{"compound": "orthorhombic ordered Ge0.25Si0.75", "space_group": "No. 51", "system": "substitutional phosphorus on the silicon site (site 3 of 3), substitution level 1/24", "method": "GFN1-xTB (tight binding)", "calculated widest band gap in the vicinity of the Fermi level [eV]": 0.288, "calculated HOMO-LUMO energy gap ΔE_HL [eV]": 0.000}